{"compound": "Zr3SnO8", "space_group": "P1", "system": "no spin", "method": "DFT (r2SCAN)", "mean atomic volume [Å³/atom]": 12}
{"compound": "Mg16Hf7TaO32", "space_group": "C2/m", "method": "DFT (r2SCAN)", "ρ_calc [g/cm³]": 5.43, "E_compound − E_competing phases [meV/atom]": 103, "atomization energy per atom [eV per atom]": 6.23}